Computed values

monoclinic ZrO2 of space group P21/c doped with La (3.12% of cation sites) and Y (3.12% of cation sites), compensated by vacancies on 1.56% of O sites, zero pressure, one Zr30LaYO63 SQS
functional: r²SCAN+rVV10
mean Z* of La: 4.36 e
mean Z* of Zr: 5.27 e
mean Z* of Y: 3.97 e
mean Z* of O: -2.64 e

polar orthorhombic (Pca21) Hf0.5Zr0.5O2 with La on 3.12% of the cation sites and F on 1.56% of the anion sites, stress-free, one quasi-random Zr16Hf15LaO63F cell
functional: r²SCAN+rVV10
mean Z* of La: 4.31 e
mean Z* of Hf: 5.24 e
mean Z* of Zr: 5.32 e
mean Z* of O: -2.64 e
mean Z* of F: -1.62 e

lanthanum-substituted ZrO2 in the ferroelectric o-phase (Pca21) with a cation doping level of 6.25%, a compensating vacancy concentration of 1.56% of O sites and sequential dopant filling of adjacent (001) cation layers, no external stress, supercell composition Zr30La2O63
functional: r²SCAN+rVV10
mean Z* of La: 4.27 e
mean Z* of Zr: 5.36 e
mean Z* of O: -2.69 e

La-doped m-Hf0.5Zr0.5O2 (P21/c), 6.25 cat% La, with 1.56% compensating O vacancies, in-plane lattice fixed to the polar phase's (111) plane at +1% biaxial strain, most stable orientation of this phase, one Hf15Zr15La2O63 special quasirandom structure
functional: r²SCAN+rVV10
mean Z* of La: 4.33 e
mean Z* of Hf: 5.18 e
mean Z* of Zr: 5.25 e
mean Z* of O: -2.62 e

t-phase HfO2 (P42/nmc) doped with 6.25% La (cation-site basis) and 3.12% F (anion-site basis), zero pressure, one Hf30La2O62F2 SQS
functional: r²SCAN+rVV10
remark: the tetragonal cell is distorted, and is tetragonal only on average
mean Z* of La: 4.21 e
mean Z* of Hf: 5.24 e
mean Z* of O: -2.62 e
mean Z* of F: -1.58 e

monoclinic (P21/c) Hf0.5Zr0.5O2 with La on 6.25% of the cation sites and F on 3.12% of the anion sites, stress-free, one quasi-random Hf15Zr15La2O62F2 cell
functional: r²SCAN+rVV10
mean Z* of La: 4.35 e
mean Z* of Hf: 5.17 e
mean Z* of Zr: 5.23 e
mean Z* of O: -2.61 e
mean Z* of F: -1.56 e

monoclinic (P21/c) ZrO2 with La on 6.25% of the cation sites, Ti on 3.12% of the cation sites and compensating vacancies on 1.56% of the O sites, stress-free, one quasi-random Zr29La2TiO63 cell
functional: r²SCAN+rVV10
mean Z* of La: 4.33 e
mean Z* of Zr: 5.29 e
mean Z* of Ti: 4.77 e
mean Z* of O: -2.65 e

tetragonal polymorph of ZrO2 (P42/nmc) with 6.25% of its cation sites taken by La and 6.25% by Ta, in-plane lattice fixed to the polar phase's (001) plane at +2% biaxial strain, most stable orientation of this phase, one Zr28La2Ta2O64 special quasirandom structure
functional: r²SCAN+rVV10
remark: the tetragonal cell is distorted, and is tetragonal only on average
mean Z* of La: 4.26 e
mean Z* of Zr: 5.41 e
mean Z* of Ta: 6.26 e
mean Z* of O: -2.70 e

polar orthorhombic (Pca21) HfO2 with La on 6.25% of the cation sites and compensating vacancies on 1.56% of the O sites, (111) film at -1% biaxial strain, one quasi-random Hf30La2O63 cell
functional: r²SCAN+rVV10
mean Z* of La: 4.31 e
mean Z* of Hf: 5.18 e
mean Z* of O: -2.60 e

polar orthorhombic (Pca21) HfO2 with La on 3.12% of the cation sites, Al on 3.12% of the cation sites and compensating vacancies on 1.56% of the O sites, stress-free, one quasi-random Hf30LaAlO63 cell
functional: r²SCAN+rVV10
mean Z* of La: 4.24 e
mean Z* of Hf: 5.17 e
mean Z* of Al: 3.37 e
mean Z* of O: -2.58 e

(La, Ta) co-doped monoclinic ZrO2 (P21/c) with 3.12% La and 3.12% Ta on the cation sites, zero pressure, one Zr30LaTaO64 SQS
functional: r²SCAN+rVV10
mean Z* of La: 4.33 e
mean Z* of Zr: 5.31 e
mean Z* of Ta: 6.32 e
mean Z* of O: -2.66 e

HfO2 in the tetragonal P42/nmc structure with La replacing 12.5% of the cations, charge-balanced by vacancies on 3.12% of the O sites, in-plane lattice fixed to the polar phase's (111) plane at 0% biaxial strain, most stable orientation of this phase, one Hf28La4O62 special quasirandom structure
functional: r²SCAN+rVV10
remark: the tetragonal cell is distorted, and is tetragonal only on average; nearer to cubic than to tetragonal
mean Z* of La: 4.22 e
mean Z* of Hf: 5.20 e
mean Z* of O: -2.62 e